First-principles data

According to LDA, AlB2 (space group No. 191) (uniaxial strain ∥ [11-20]: +1.2%) has a min. optical phonon freq. at Γ (imag. as negative) of 288.2 1/cm.